Calculated properties

CeZn3 (Pnma), dilute Cu solute by DFT-r2SCAN (remark: it replaces Zn) → solution energy E_sol at solute saturation 0.14 eV, volume change ΔV -2.8 Å³ per solute atom
orthorhombic Sr2RuO5(0 0 1) (Pnma), terminated by Sr over O, from the bulk band edges by DFT-HSE06 → E_vac − E_VBM 4.43 eV
monoclinic Na2ZnB6O11(1 1 0) (C2/c), terminated by O over Na, O, B, BO and NaBO2, from the bulk band edges by DFT-r2SCAN → electron affinity 0.95 eV
Cd0.371Zn0.629Se (F-43m), random alloy by r2SCAN+rVV10 → alloy formation energy relative to the end members 11.1 meV atom⁻¹, symmetric Margules parameter W 0.095 eV per shared site, density 5.49 g/cm³, departure of the cell volume from Vegard's law (positive if larger) -0.3 %
BaPd2Se4 (P21/m), (010) surface, ending in half a plane of PdSe2 over BaPdSe2, from the bulk band edges by DFT-HSE06 → E_vac − E_VBM 5.65 eV
double perovskite LiLa2SbO6(1 0 -1), terminated by O over O by DFT-r2SCAN → E_surf 1.27 J/m²
UHf2S6 (C2/m) by r2SCAN+rVV10 → size of the spin moment per uranium atom with spin-orbit interaction included 1.70 Bohr magnetons, net μ_spin (SOC) 1.88 μB per formula unit
1T-TiTe2 (P-3m1) by r2SCAN+rVV10 → shortest Ti–Te bond length 2.77 Å
trigonal Cu2Al3(0001) (P-3m1), terminated by Al over Cu by DFT-r2SCAN → electron work function 4.32 eV
TiRh (P4/mmm), (001) surface, ending in Rh over Ti by DFT-r2SCAN → electron work function 4.46 eV
orthorhombic Ca3Pt2Ga2 (Pbcm), neutral missing gallium atom (VGa), site 4d at 0.36 0.59 0.25, Ga-rich by DFT-r2SCAN → unrelaxed formation energy E_f 2.17 eV, change in net magnetic moment 0.0 Bohr magnetons
orthorhombic MgAlON(0 1 0) (Pca21), terminated by MgO over AlN by DFT-r2SCAN → depth of empty surface states below the conduction band minimum 0.62 eV, azimuthally averaged tensile surface stress 0.1 N/m
monoclinic Zr3O3N2 (Cm), interstitial zirconium (Zr_i) by r2SCAN with HSE06 band edges (remark: further charges may be stable) → number of unpaired electrons per defect of charge +4 0.00, number of unpaired electrons per defect of charge +3 1, number of unpaired electrons per defect of charge +2 0.00
monoclinic Sr2PtIrO6(1 1 0) (C2/m), terminated by O over Sr and, on the other side, terminated by Pt over O by DFT-r2SCAN → mean surface energy γ 1.39 J/m², average isotropic surface stress (positive = tensile) -0.3 N/m
monoclinic GaAl2N3(1 0 1) (Cm), terminated by Ga2AlN3 over Al3N3, from the bulk band edges by DFT-r2SCAN → electron affinity 2.26 eV
triclinic FeSi4P4(1 0 0) (P1), terminated by Si over P, Si and Fe and, on the other side, terminated by P over SiP by DFT-r2SCAN → mean surface energy γ 1.42 J/m², average isotropic surface stress (positive = tensile) 1.5 N/m